Simulation summary

Within DFT (r2SCAN), a neutral N vacancy in Gd3Ni2Si2N3 (space group I4/mmm) is found to have a vacancy-induced change in total magnetic moment of 0.64 Bohr magnetons.
Within DFT (r2SCAN), a neutral Te vacancy in Sc2GeTe4 (space group R-3m) is found to have a vacancy-induced change in total magnetic moment of 0.00 Bohr magnetons.
Within DFT (r2SCAN), a neutral O vacancy in six-layer hexagonal BaRuO3 is found to have a vacancy-induced change in total magnetic moment of 0.00 Bohr magnetons.
Within DFT (r2SCAN), a neutral Co vacancy in Fe8Co (space group I4/mmm) is found to have a vacancy-induced change in total magnetic moment of -1.13 Bohr magnetons.
A neutral La vacancy in La3Ru (space group Pnma) was studied in DFT (r2SCAN), where its vacancy-induced change in total magnetic moment equals 0.47 Bohr magnetons.
Within DFT (r2SCAN), a neutral O vacancy in La2(SO4)3 (space group R-3c) is found to have a vacancy-induced change in total magnetic moment of 0.00 Bohr magnetons.
Within r²SCAN+rVV10, a neutral Te vacancy in Y4OsTe (space group Pnma) is found to have a vacancy-induced change in total magnetic moment of 1.33 Bohr magnetons.
A neutral Sr vacancy in Sr3Au4Si4 (space group Immm) was studied in DFT (r2SCAN), where its vacancy-induced change in total magnetic moment equals 0.00 Bohr magnetons.